AlB2-type VB2 (P6/mmm) | r2SCAN, with faces that a learned potential relaxed and DFT didn't | formation energy of a 5 nm particle, from slabs that a learned potential relaxed and DFT didn't -0.602 eV per atom
(103) orthorhombic Sc5S3 surface (Pnma) | r²SCAN | surface energy 0.98 J/m2
Pd5SnSi (P4/mmm), (112) surface | r²SCAN | surface energy 1.46 J/m2
rhombohedral V3Fe4Ga (R-3m), neutral Fe vacancy, Fe-rich | r²SCAN | formation energy 1.13 eV
ilmenite-type lithium tantalate | HSE | magnetic moment 0.00 μB/atom
rhombohedral tricalcium tungstate (R-3) | r2SCAN+rVV10 | density 4.84 g/cm³ | energy above competing phases -52 meV/atom | cohesive energy 6.31 eV/atom
orthorhombic strontium orthogermanate (Pna21), interstitial Cu atom | r2SCAN, against HSE06's band edges | defect's donor level, below the conduction-band bottom 1.35 eV | defect's acceptor level, above the valence-band top 4.12 eV | defect's deepest level, from the nearer band edge 1.72 eV
NiGaCrO4 (P4122), neutral O vacancy, O-rich | r²SCAN | formation energy 4.69 eV
rhombohedral ordered Ba0.2Sr0.8O (R-3m) | r²SCAN | density 5.25 g/cm³ | energy above competing phases 15 meV/atom | cohesive energy 5.25 eV/atom
rhombohedral Ag2Zn(CO3)2 (R-3) | the study of doping limits (r2SCAN, against HSE06's band edges) | n-type doping limit below the conduction-band bottom 1.18 eV | p-type doping limit above the valence-band top 0.49 eV | lower doping limit 0.49 eV
trigonal Fe2Ga3 (P-3m1) | r²SCAN | elongation of the equilibrium shape 1.1 | flatness of the equilibrium shape 1 | share of the equilibrium shape on its main form of face 31 % | mean surface energy of the equilibrium shape 1.39 J/m² | formation energy of a 5 nm particle 0.058 eV per atom | sphericity of the equilibrium shape 0.96
Rb3FeCl5 (I422) | r2SCAN+U+rVV10 (remark: the magnetic order is undecided) | magnetic moment 0.00 μB/atom
rhombohedral ordered HgTe0.8Se0.2 (R3m) | r2SCAN+rVV10 | elongation of the equilibrium shape 1.04 | flatness of the equilibrium shape 1 | share of the equilibrium shape on its main form of face 51 % | mean surface energy of the equilibrium shape 0.26 J/m² | formation energy of a 5 nm particle -0.094 eV per atom | sphericity of the equilibrium shape 0.90
monoclinic Zr6Ga2C (P21/c), dilute Fe impurity | GGA-PBEsol | heat of solution of Fe on Ga's site -0.35 eV | heat of solution of Fe on Ga's site at saturation 0.28 eV | change of volume by one atom of Fe on Ga's site -4.2 Å³
C14 SrMg2 (P63/mmc) | GGA-PBEsol | density 2.47 g/cm³ | energy above competing phases -38 meV/atom | states at Fermi level 0.72 per eV per atom
MoPd3 (R-3m) | r²SCAN | volume 15.0 Å³/atom